Formula; Symmetry; System; Functional; Result
Ag4 Cd1 Sc5; P4/mmm; -; vdW-DF2; electronic density of states near the Fermi level (within about 0.4 eV) 1.205 states/eV per atom
A15 V3Ni; -; point defect Cd_Ni, site fraction 1/8; LDA; electronic density of states near the Fermi level (within about 0.4 eV) 1.370 states/eV per atom
Al1 Cr1 Pt2; P4/mmm; point defect Ga_Al, 25% Ga substitution; LDA; "electronic density of states near the Fermi level (within about 0.4 eV) 0.652 states/eV per atom; DOS spin polarization near EF 41.20 %; total spin magnetic moment of the cell 14.05 μB; largest on-site spin moment 2.825 μB"
Nb14 Pt1 W1; Cmmm; neutral point defect V_Nb (site 3 of 6), supercell size: 32 atoms; GGA-PBEsol; electronic density of states near the Fermi level (within about 0.4 eV) 1.023 states/eV per atom
Ga1 Ni4 Sb1 Zr2; P-3m1; -; MS1; electronic density of states near the Fermi level (within about 0.4 eV) 0.515 states/eV per atom
Ca5 Ge1 Pd2; Fmmm; point defect Ni_Pd, site fraction 1/8; HSE; electronic density of states near the Fermi level (within about 0.4 eV) 0.438 states/eV per atom
Ta2NbMoB4; Amm2; neutral He interstitial, 24-atom cell; r2SCAN+SOC; electronic density of states near the Fermi level (within about 0.4 eV) 0.333 states/eV per atom
Ni2 Ta5 V1; P-4m2; -; SOGGA; "electronic density of states near the Fermi level (within about 0.4 eV) 1.073 states/eV per atom; formation energy referenced to the Pm-3n phases of Ta3Ni and V3Ni 23.17 meV atom⁻¹"